First-principles data

ZnGaInO4 in P2/m, No. 10, silver substituting for gallium (Ag_Ga), ordered-cation model, N↑ − N↓ equivalent to 1 μB at q = -1 and 0 μB at q = -2 by HSE06 -> (-1/-2) level relative to the valence band maximum 2.69 eV, (-1/-2) level's depth below the conduction band minimum 0.33 eV
rhombohedral YOF in R-3m, Hf on Y's site by HSE06 (remark: spin-orbit coupling matters here, and is left out; less sure for a partly filled d or f shell; a charge may not be stable; the carriers may be the host's own; the host's gap may be too narrow; this method missed its lab check) -> (0/-1) level relative to the valence band maximum 6.08 eV, (0/-1) level's depth below the conduction band minimum 0.55 eV
Nb on Mo's site beside an adatom of H in free-standing monolayer 2H-MoS2 by r2SCAN+rVV10 (remark: the same atoms are lower as another defect; such values missed their lab check) -> (0/-1) level relative to the valence band maximum 1.99 eV, (0/-1) level's depth below the conduction band minimum -0.23 eV, (0/-1) charge transition level relative to the vacuum level -4.17 eV
wurtzite BeO in P63mc, F on O's site by DD-RSH-CAM (remark: the carriers may be the host's own; the host's gap may be too wide; this method missed its lab check) -> (+1/-1) level relative to the valence band maximum 9.25 eV, (+1/-1) level's depth below the conduction band minimum 2.43 eV
monoclinic HfO2 in P21/c, interstitial Pd by r2SCAN with HSE06 band edges (remark: a lower state may be missing; less sure for a partly filled d or f shell; a charge may not be stable; the host's gap may be too narrow) -> (+2/+1) level relative to the valence band maximum 2.95 eV, (+2/+1) level's depth below the conduction band minimum 2.73 eV, (+1/0) level relative to the valence band maximum 3.05 eV, (+1/0) level's depth below the conduction band minimum 2.63 eV
trigonal NbLiO3, interstitial chromium atom (Cr_i) by DD-RSH-CAM (remark: a lower state may be missing; less sure for a partly filled d or f shell; a charge may not be stable; the guest may have taken a host atom's site; this method missed its lab check) -> (+4/+3) level relative to the valence band maximum 1.49 eV, (+4/+3) level's depth below the conduction band minimum 4.80 eV
Zn interstitial in a-SiO2, mean of per-cell minimum-energy sites by r²SCAN (remark: not checked against measurements; a learned potential made the glass) -> (+2/+1) level relative to the valence band maximum 2.43 eV, (+1/0) level relative to the valence band maximum 2.44 eV
interstitial O in amorphous In-Ga oxide (In:Ga = 1:2), at a site where it rests at charge 0 as a peroxide ion, with O bonded to Ga at 1.82 Å, and O bonded to Ga at 1.81 Å, Ga at 2.22 Å by r²SCAN (remark: a learned potential made the glass; not checked against measurements, and a related check on crystals missed; one site in one model; includes a lasting rearrangement of the glass) -> (0/-2) level relative to the valence band maximum 0.48 eV
free-standing 1T-HfS2 monolayer with an Ti interstitial inside the layer by rev-vdW-DF2 (remark: a carrier spreads over the cell; the same atoms are lower as another defect; such values missed their lab check) -> (+1/0) level relative to the valence band maximum 1.02 eV, (+1/0) level's depth below the conduction band minimum 0.20 eV, (+1/0) charge transition level relative to the vacuum level -5.50 eV
SnZn2O4 in P4122, No. 91, interstitial potassium atom (K_i) by HSE06 + a hydrogenic model with r2SCAN's band mass (remark: a lower state may be missing; the host's gap may be too narrow; this method missed its lab check) -> (+1/0) level relative to the valence band maximum 3.30 eV, (+1/0) level's depth below the conduction band minimum 0.03 eV
AlSb, tantalum substituting for aluminum (Ta_Al) by HSE06 (remark: spin-orbit coupling matters here, and is left out; less sure for a partly filled d or f shell; a charge may not be stable) -> (0/-1) level relative to the valence band maximum 1.62 eV, (0/-1) level's depth below the conduction band minimum 0.13 eV, (-1/-2) level relative to the valence band maximum 1.70 eV, (-1/-2) level's depth below the conduction band minimum 0.06 eV
low quartz (SiO2), carbon-hydrogen pair (C_O–H_i), energetically preferred configuration in each charge state by HSE06 (remark: not checked against measurements) -> (+1/0) level relative to the valence band maximum 1.56 eV, shift per unit pressure of the (+1/0) defect level measured from the valence band edge, E_T − E_V 38 meV/GPa, pressure coefficient of the depth of the (+1/0) charge transition level below the conduction band edge 67 meV/GPa
corundum (Al2O3), aluminum-site vacancy (V_Al), total magnetic moment 2 μB for q = +1 and 3 μB for q = 0, metastable configuration at q = 0 by HSE06 -> (+1/0) level relative to the valence band maximum 1.18 eV, (+1/0) level's depth below the conduction band minimum 6.93 eV
S vacancy in free-standing monolayer 2H-WS2 under 4% biaxial tensile strain by r2SCAN+rVV10+SOC (remark: such values missed their lab check) -> (0/-1) level relative to the valence band maximum 1.20 eV, (0/-1) level's depth below the conduction band minimum -0.21 eV, (0/-1) charge transition level relative to the vacuum level -4.47 eV
ordered In0.125Al0.875N in Cm, No. 8, arsenic substituting for aluminum (As_Al), ordered alloy, Wyckoff position 2a, coordinated by 4 N at an average distance of 1.91 Å by G₀W₀@r2SCAN + r2SCAN relaxation energies (remark: a charge may not be stable; the host's gap may be too narrow; not converged with the cell's size; not checked against measurements) -> (0/-1) level relative to the valence band maximum 4.51 eV, (-1/-2) level relative to the valence band maximum 4.55 eV
zircon-type ZrSiO4, phosphorus substituting for zirconium (P_Zr) by HSE06 (remark: a charge may not be stable; the carriers may be the host's own; the host's gap may be too narrow; this method missed its lab check) -> (-1/-2) level relative to the valence band maximum 6.16 eV, (-1/-2) level's depth below the conduction band minimum 0.29 eV, (-2/-3) level relative to the valence band maximum 6.22 eV, (-2/-3) level's depth below the conduction band minimum 0.23 eV
MgO, phosphorus substituting for magnesium (P_Mg) by G₀W₀@r2SCAN + r2SCAN relaxation energies (remark: an unsure finite-size correction; the host's gap may be too narrow; not converged with the cell's size; not checked against measurements) -> (+3/+1) level relative to the valence band maximum 4.08 eV
fluorite CaF2, calcium-site vacancy (V_Ca), energetically preferred configuration in each charge state by r²SCAN (remark: not checked against measurements) -> (-1/-2) level relative to the valence band maximum 0.88 eV, shift per unit pressure of the (-1/-2) defect level measured from the valence band edge, E_T − E_V 45 meV/GPa, pressure coefficient of the depth of the (-1/-2) charge transition level below the conduction band edge 22 meV/GPa
free-standing 2H-WSe2 monolayer with Ru at the W site by HSE06 (remark: such values missed their lab check) -> (0/-1) level relative to the valence band maximum 1.82 eV, (0/-1) level's depth below the conduction band minimum 0.26 eV, (0/-1) charge transition level relative to the vacuum level -3.65 eV
trigonal Te in P3121, No. 152, interstitial ruthenium atom (Ru_i) by HSE06 (remark: an unsure finite-size correction; a lower state may be missing; spin-orbit coupling matters here, and is left out; less sure for a partly filled d or f shell; a charge may not be stable; this method missed its lab check) -> (+2/+1) level relative to the valence band maximum 0.17 eV, (+2/+1) level's depth below the conduction band minimum 0.55 eV, (+1/0) level relative to the valence band maximum 0.35 eV, (+1/0) level's depth below the conduction band minimum 0.37 eV, (0/-1) level relative to the valence band maximum 0.48 eV, (0/-1) level's depth below the conduction band minimum 0.24 eV
ordered Hf0.5Zr0.5O2 in Pc, No. 7, magnesium substituting for hafnium (Mg_Hf), total magnetic moment 0 μB for q = 0 and 1 μB for q = -1 by HISS (remark: the same atoms are lower as another defect; one charge is never the lowest (negative U); this method missed its lab check) -> (0/-1) level relative to the valence band maximum 2.24 eV, (0/-1) level's depth below the conduction band minimum 4.25 eV
substitutional N on the O site in amorphous In-Zn-O (In:Zn = 1:1), site: O, original bonds: O–Zn 1.87 Å, O–Zn 1.95 Å, O–In 2.03 Å by r²SCAN (remark: a learned potential made the glass; not checked against measurements, and a related check on crystals missed; one site in one model) -> (+1/-1) level relative to the valence band maximum 0.71 eV
isolated Pd adatom on an unsupported 1T-SnS2 monolayer by dielectric-dependent range-separated hybrid r2SCAN (remark: such values missed their lab check) -> (+2/+1) level relative to the valence band maximum 0.79 eV, (+2/+1) level's depth below the conduction band minimum 2.79 eV, (+2/+1) charge transition level relative to the vacuum level -7.23 eV, (+1/0) level relative to the valence band maximum 1.43 eV, (+1/0) level's depth below the conduction band minimum 2.15 eV, (+1/0) charge transition level relative to the vacuum level -6.59 eV
c-BN, interstitial nickel atom (Ni_i) by DD-RSH-CAM (remark: a lower state may be missing; less sure for a partly filled d or f shell; this method missed its lab check) -> (0/-2) level relative to the valence band maximum 5.91 eV, (0/-2) level's depth below the conduction band minimum 0.63 eV